reaction Co(tmeda)(C2H4)* → Co(C2H4)* + tmeda* on Co(0001), tmeda: tetramethylethylenediamine by harmonic transition-state theory on RPBE//rev-vdW-DF2 (remark: the barrier may be too low, as DFT didn't follow the whole path) => log10(kf/s⁻¹) at 200 °C -0.4, log10(kf/s⁻¹) at 300 °C 1.9, log10(kf/s⁻¹) at 400 °C 3.6, log10 of the reverse rate constant in s⁻¹ at 300 °C, per site at unit coverages 2.6